trigonal ordered CuS0.75Se0.25 (P3m1, No. 156), P = 3 GPa | PET-OMat-S (machine-learned potential) | volume: 17.7 Å3/atom
rhombohedral Mg2HfSiO6 (R3, No. 146) | PET-OMat-S (machine-learned potential) | volume: 10.3 Å3/atom
monoclinic In4PO4I (C2/m, No. 12), +2% [100] uniaxial strain | GGA-PBEsol | volume: 19.0 Å3/atom
trigonal ordered Ga0.5Al0.5N (P3m1, No. 156), +1% [0001] uniaxial strain | GGA-PBEsol | volume: 11.0 Å3/atom
cubic tin disulfide (Fd-3m, No. 227) | PET-OMat-S+D3(BJ) (machine-learned potential) | volume: 23.0 Å3/atom
tetragonal Pb2ZnSn2Te5 (P4mm, No. 99) | GGA-PBEsol | volume: 29.6 Å3/atom
monoclinic CuInF4 (C2/m, No. 12), -1.6% (001) biaxial strain | LDA | volume: 12.8 Å3/atom
rhombohedral VHfCN (R3m, No. 160), -0.5% (0001) biaxial strain | SevenNet-l3i5 (machine-learned potential) | volume: 10.4 Å3/atom